r2SCAN+D4 gives a neutral Ga antisite on the Al site (site 2 of 3) in InGa₂Al₃As₂P₄ (P1, triclinic) (36-atom cell, μi = μi(pure element)) (remark: doubtful: it includes the strain energy of another functional's geometry) a defect formation enthalpy ΔHf of 0.40 eV.

GGA-PBEsol gives a neutral Zr interstitial in hexagonal close-packed zirconium (36-atom cell, μi = μi(pure element)) a defect formation enthalpy ΔHf of 3.16 eV.

SevenNet-l3i5 (machine-learned potential) gives a neutral vacancy on the Mg sublattice in MgCd₂O₃ (P3̄m1, trigonal) (24-atom cell, μi = μi(pure element)) a defect formation enthalpy ΔHf of 6.96 eV.

LDA gives a neutral W vacancy in WCu (P4/mmm) (under -3% of biaxial strain in the (001) plane, 32-atom cell, W-rich) (remark: doubtful: it includes the strain energy of another functional's geometry) a defect formation enthalpy ΔHf of 1.73 eV.

r²SCAN gives a neutral S-on-Re antisite in TaReS2Te2 (Imm2) (24-atom cell, from the pure elements) a defect formation enthalpy ΔHf of 2.27 eV.

PET-MAD-S 1.6 (machine-learned potential) predicts that a neutral vacancy on the N sublattice (next to 4 Nb and 2 Ta) in TaNb₃N₄ (Cm, monoclinic) (24-atom cell, μi = μi(pure element)) has a defect formation enthalpy ΔHf of 3.52 eV.

r²SCAN gives a neutral Ge vacancy (next to 2 Ge and 2 Si) in Sn2Ge3Si3 (Pm) (32-atom cell, from the pure elements) (remark: doubtful) a defect formation enthalpy ΔHf of 1.44 eV.

r2SCAN+rVV10 predicts that a neutral Al-on-As antisite (next to 1 Al and 3 In) in InAlAs2 (Ima2) (32-atom cell, from the pure elements) (remark: doubtful: it includes the strain energy of another functional's geometry) has a defect formation enthalpy ΔHf of 2.87 eV.

PET-OMat-S+D3(BJ) (machine-learned potential) gives a neutral vacancy on the Se sublattice (site 5 of 6) in HfZrSnSe₆ (P3m1, trigonal) (36-atom cell, μi = μi(pure element)) a defect formation enthalpy ΔHf of 3.45 eV.

r²SCAN predicts that a neutral O vacancy in rutile SnO2 (P42/mnm) (24-atom cell, Sn-rich) has a defect formation enthalpy ΔHf of 1.80 eV.

ADP (force field) predicts that a neutral Cu interstitial in hcp Cu (P63/mmc) (36-atom cell, from the pure elements) has a defect formation enthalpy ΔHf of 3.68 eV.

MACE-MPA-0 (machine-learned potential) gives a neutral Ge interstitial in magnesium germanium nitride (P3m1, trigonal) ((0001) biaxial strain ε = +1.6% (indexed on the ordered crystal's axes), 36 atoms per cell, elemental reference states) a defect formation enthalpy ΔHf of 5.11 eV.

SevenNet-0 (machine-learned potential) gives a neutral Li interstitial in B₄NP₃ (Pmm2, orthorhombic) (32-atom cell, μi = μi(pure element)) a defect formation enthalpy ΔHf of 1.31 eV.

PBE+D3 predicts that a neutral vacancy on the As sublattice (site 3 of 4) in InGa₅As₆ (Pmm2, orthorhombic) (24-atom cell, μi = μi(pure element)) (remark: doubtful: it includes the strain energy of another functional's geometry) has a defect formation enthalpy ΔHf of 2.36 eV.

PET-OMat-S (machine-learned potential) gives a neutral P antisite on the Al site (next to 1 As and 3 P) in Al₃PAs₂ (P3m1, trigonal) (24-atom supercell under +1.2% (0001) biaxial strain ({111} of the parent cubic lattice), pure-element chemical potentials) a defect formation enthalpy ΔHf of 2.69 eV.

GGA-PBEsol predicts that a neutral vacancy on the Zr sublattice in HfZrN₂ (I4₁/amd, tetragonal) (32-atom cell, μi = μi(pure element)) has a defect formation enthalpy ΔHf of 3.02 eV.

WC predicts that a neutral In antisite on the Al site in InGa₂AlO₆ (R3, rhombohedral) (40-atom cell, μi = μi(pure element)) (remark: doubtful: it includes the strain energy of another functional's geometry) has a defect formation enthalpy ΔHf of 4.19 eV.

GGA-PBE predicts that a neutral vacancy on the In sublattice in rock-salt indium nitride (Fm3̄m, cubic) (supercell of 32 atoms, under indium-rich conditions) (remark: doubtful: it includes the strain energy of another functional's geometry) has a defect formation enthalpy ΔHf of 3.30 eV.

r2SCAN+D3(BJ)-ATM gives a neutral vacancy on the Al sublattice in In₂GaAlSb₄ (P1, triclinic) (32-atom cell, μi = μi(pure element)) (remark: doubtful: it includes the strain energy of another functional's geometry) a defect formation enthalpy ΔHf of 2.81 eV.

r2SCAN+rVV10 predicts that a neutral S interstitial in WMoS4 (P-3m1) (48-atom cell, from the pure elements) (remark: doubtful: it includes the strain energy of another functional's geometry) has a defect formation enthalpy ΔHf of 2.82 eV.

GGA-PBEsol predicts that a neutral O interstitial in magnesium cyanamide (R3̄m, rhombohedral) (32-atom cell, μi = μi(pure element)) has a defect formation enthalpy ΔHf of 0.98 eV.

r2SCAN+SOC predicts that a neutral Ca interstitial in BaCaGa4P4 (P-3m1) (30-atom cell, from the pure elements) (remark: doubtful: it includes the strain energy of another functional's geometry) has a defect formation enthalpy ΔHf of 0.10 eV.

PBE+D3(BJ) gives a neutral vacancy on the Zn sublattice (site 3 of 3) in 6H-zinc sulphide (P6₃mc, hexagonal) (supercell of 36 atoms, under zinc-rich conditions) (remark: doubtful: it includes the strain energy of another functional's geometry) a defect formation enthalpy ΔHf of 4.07 eV.

GGA-PBEsol gives a neutral Te antisite on the Ge site in alpha-germanium telluride (supercell of 32 atoms, under tellurium-rich conditions) a defect formation enthalpy ΔHf of 0.46 eV.

GGA-PBEsol gives a neutral O interstitial in MgCdZn₂O₄ (P3m1, trigonal) (32-atom cell, μi = μi(pure element)) a defect formation enthalpy ΔHf of 1.43 eV.

rev-vdW-DF2 gives a neutral S antisite on the Se site in ZrSSe (P3m1, trigonal) (27-atom cell, μi = μi(pure element)) a defect formation enthalpy ΔHf of -0.50 eV.

r2SCAN+rVV10 predicts that a neutral Sn vacancy (site 5 of 5) in SiSn (Cm) (30-atom cell, Sn-rich) (remark: doubtful: it includes the strain energy of another functional's geometry) has a defect formation enthalpy ΔHf of 0.22 eV.

LDA gives a neutral Y vacancy in InYSc2N4 (Pmm2) (32-atom cell, from the pure elements) (remark: doubtful: it includes the strain energy of another functional's geometry) a defect formation enthalpy ΔHf of 9.92 eV.

GGA-PBEsol predicts that a neutral O interstitial in Ga₃PAs₂ (P3m1, trigonal) (24-atom supercell under -0.75% (0001) biaxial strain ({111} of the parent cubic lattice), pure-element chemical potentials) (remark: doubtful: it includes the strain energy of another functional's geometry) has a defect formation enthalpy ΔHf of -1.71 eV.

RPBE gives a neutral vacancy on the Sb sublattice (site 2 of 2) in SbNiO₃ (R3, rhombohedral) (40-atom cell, μi = μi(pure element)) (remark: doubtful: it includes the strain energy of another functional's geometry) a defect formation enthalpy ΔHf of 1.63 eV.

GGA-PBE gives a neutral vacancy on the Sn sublattice in tin disulfide (I4̄2d, tetragonal) (supercell of 30 atoms, under tin-rich conditions) a defect formation enthalpy ΔHf of 2.25 eV.

GGA-PBE gives a neutral H interstitial in TiP-type zirconium monoarsenide (P6₃/mmc, hexagonal) (supercell of 32 atoms, under zirconium-rich conditions) a defect formation enthalpy ΔHf of 0.71 eV.